Simulation summary

GaSb, +2.4% isotropic strain within the (001) plane
functional: PET-OMAD-S (machine-learned potential)
strain energy Es: 6.730 meV/atom
average in-plane stress (tensile positive): 1.563 GPa

rhombohedral AlBNP (#160), applied [11̄00]–[0001] shear of +3%
functional: vdW-DF2
strain energy Es: 3.032 meV/atom
shear stress component: 2.600 GPa

WC-type NbN (P-6m2), +1% uniaxial strain along [11-20]
functional: CHGNet 0.3.0 (machine-learned potential)
strain energy Es: 0.556 meV/atom
uniaxial normal stress (compression negative): 1.589 GPa

ceria (CeO₂) (#225), +1% isotropic strain within the (001) plane
functional: DFT-PBEsol
strain energy Es: 2.875 meV/atom
average in-plane stress (tensile positive): 3.891 GPa

hcp Hf (#194), applied [11̄00]–[112̄0] shear of +4.5%
functional: PET-OMat-S (machine-learned potential)
strain energy Es: 8.447 meV/atom
shear stress component: 2.646 GPa

tetragonal ordered Ge₀.₂₅Si₀.₇₅ (#115), +1.2% isotropic strain within the (110) plane
functional: DFT (r2SCAN)
strain energy Es: 3.129 meV/atom
average in-plane stress (tensile positive): 2.046 GPa

tetragonal NiSi₃P₄ (#121), +1% isotropic strain within the (001) plane
functional: SevenNet-0 (machine-learned potential)
strain energy Es: 0.654 meV/atom
average in-plane stress (tensile positive): 0.607 GPa

ZnSe, under uniaxial strain of +1% in the [111] direction
functional: Stillinger-Weber (force field)
strain energy Es: 0.562 meV/atom
uniaxial normal stress (compression negative): 0.802 GPa